First-principles data

Q: What does GGA-PBEsol give for YNi3 intermetallic [#221]?
A: The magnetic moment is 0.07 μ_B/atom.
Experimentally, YNi3 (R-3m) has a saturation moment per atom of 0.04 μB.

Q: What does GGA-PBE give for a sheet of Cd2PI (on the lattice of Cd2AsI) (remark: doubtful)?
A: The E_vac − E_VBM is 4.51 eV.

Task: estimate the PBE+D3(BJ) result for CdPbSeTe [#160].
Answer: wavenumber of the lowest-lying optical phonon at the Brillouin zone centre (negative if imaginary) 16.19 1/cm

Q: What does PET-MAD-S 1.6 (machine-learned potential) give for CsSn4As3 (cesium tin arsenide) [#123] (remark: doubtful: it relaxed to a cell whose proportions differ from the given one's by over 8%)?
A: The ΔEf is -0.01 eV per atom.

Task: estimate the GGA-PBE result for GaFeO3 (gallium iron oxide) [#155] (+1.2% biaxial strain in the (11-20) plane) (remark: not the ground state).
Answer: unit-cell parameter a 5.142 angstrom, lattice constant c 13.91 angstrom, volumetric mass density 5.491 g/cm^3, avg. NN distance rNN 1.967 angstrom, min. Ga–1NN distance 1.951 angstrom and maximum distance from Ga to its first-shell neighbors 2.142 angstrom
As measured, unstrained GaFeO3 (phase not stated) has a density of 5.53 g/cm³ (Ga(2-x)Fe(x)O3 with x about 1, orthorhombic).

Q: What does GGA-PBE give for niningerite (magnesium sulfide)?
A: The unit-cell parameter a is 5.230 angstrom, the volumetric mass density is 2.617 g/cm^3, the avg. NN distance rNN is 2.615 angstrom, the min. Mg–1NN distance is 2.615 angstrom and the maximum distance from Mg to its first-shell neighbors is 2.615 angstrom.
Experimentally, it has a = 5.191 Å (NaCl type) and a density of 2.68 g/cm³ (cubic, 298 K).

Q: What does GGA-PBEsol give for a sheet of TaMoSe4 (tantalum molybdenum selenide) (on the lattice of TaMoS4)?
A: The calculated electronic band gap is 0.00 eV.

Q: What does rigid-ion Morse (force field) give for TiSi2O6 [#5] (+1.5% biaxial strain in the (001) plane) (remark: without LO-TO splitting)?
A: The highest Γ-point phonon frequency is 1033 1/cm.